Simulation summary

Li2PbI4 (Imma) by PBEsol => vt (polycrystal) 1.381 km/s, θD^el 141.2 K
Cd2Ni3Pd3 (Pmmm, #47) by r2SCAN => bulk modulus B0 151 GPa
Ga5InSb3As3 (Pmm2, #25) by r2SCAN => bulk modulus B0 58 GPa
barium titanium selenide (P3m1, #156), under +3% shear between [0001] and [11-20] by PET-OMat-S (machine-learned potential) => strain energy per atom 1.913 meV/atom, shear stress 0.755 GPa
MnMgSe2 (P-4m2, #115), (001) in-plane biaxial strain of +1% by HSE06 => computed band gap 2.53 eV
Cd6PbS3Se4 (R3m, #160) by r2SCAN => lattice parameter along the a axis 3.999 Å, unit-cell edge length c 68.77 Å, calculated density 6.765 g/cm³, nearest-neighbor distance averaged over all atoms 2.804 Å
PbNi3CoGe (P3m1, #156) by r2SCAN (remark: doubtful: it includes the strain energy of another functional's geometry) => formation enthalpy 0.13 eV per atom
Pb3S2Se (P63/mmc) by LDA => computed Eg (direct) 1.163 eV